Computed values

1. bare α-Al2O3(0001), reaction Al* + TiCl4(g) → [1 Ti in Al's place, with 1 Cl adsorbed]* + AlCl3(g) at a top Al atom (originally bonded to 3 O), 1.37 nm² cell: r²SCAN+rVV10 (remark: not checked against measurements) reaction energy of the conversion -0.71 eV